C14H11F6N2OP (space group P-1) by r2SCAN+rVV10 -> energy separation between the two highest valence bands 0.00 eV
CsLi2Cl2F (space group Cmcm) by r2SCAN+rVV10 -> Cs 5p orbital occupancy per atom 6.0, mean energy of the filled cesium 5p states measured from the valence band edge -5.68 eV, Cl 3p orbital occupancy per atom 5.8, mean energy of the filled chlorine 3p states measured from the valence band edge -0.62 eV, F 2p orbital occupancy per atom 5.9, mean energy of the filled fluorine 2p states measured from the valence band edge -2.92 eV
monoclinic VP3O9 (space group #9) by r2SCAN+U -> average volume per atom 12.4 A^3/atom
Cs2NpV3F12 (space group C2/m) by r2SCAN+U -> local magnetic moment on Np 3.46 μ_B
CsAgDyCl5 (space group C2/c) by DFT-HSE06 (remark: 4f levels left out) -> calculated electronic band gap 4.80 eV
monoclinic NaPaBr4 (space group #12) by r2SCAN+rVV10 -> Js 0.12 T
La2WCrC3 (space group Cm) by DFT-r2SCAN -> avg. Bader vol. (La) 21.0 Å³, avg. Bader vol. (W) 16.6 Å³, avg. Bader vol. (Cr) 11.4 Å³, avg. Bader vol. (C) 14.0 Å³
rhombohedral BaSr8As6 (space group #148) by r2SCAN+rVV10 -> mh (∥ ab) 1.8 mₑ, mh* along c 0.20 mₑ
cubic Ba2MnSnO6 (space group #225) by r2SCAN+U -> magnetic moment per atom 0.00 Bohr magnetons per atom
C7H8AgN3O4 (space group P-1) by r2SCAN+rVV10 -> avg. Bader vol. (Ag) 22.2 Å³, avg. Bader vol. (C) 8.7 Å³, avg. Bader vol. (O) 15.2 Å³, avg. Bader vol. (N) 12.4 Å³, avg. Bader vol. (H) 4.1 Å³
tetragonal Zr2Ag (space group #139) by DFT-r2SCAN -> spectral width of the hyperbolic regime 0.00 eV, ⟨ε2^inter⟩ (800–2500 nm) 34
rhombohedral La6AgTe8 (space group #148) by r2SCAN+rVV10 -> silver electric field gradient (Vzz) 0.02 ×10²¹ V/m², lanthanum electric field gradient (Vzz) -3.91 ×10²¹ V/m², EFG asymmetry parameter η at the La site 0.54, magnitude of CQ(La) 19.5 MHz, highest La NQR frequency 4.05 MHz